{"compound": "atomic F adsorbed on chlorinated monoclinic HfO2(-111), with 2.3 terminal Cl and 6.9 bridging Cl per nm²", "system": "adsorbate loading of 0.76 per nm²", "method": "r²SCAN+rVV10", "closest bonding distance of adsorbate F to surface Hf [Å]": 2.14}